DFT results

Mn at the Σ5 (310)[001] symmetric tilt grain boundary in bcc Mo, substituting for Mo, 3.19 solute atoms per nm² by r2SCAN meta-GGA -> minimum Mn-Mo distance 2.50 angstrom, Q_Bader of solute Mn 0.15 e, change in grain boundary normal expansion with respect to the clean boundary -0.06 angstrom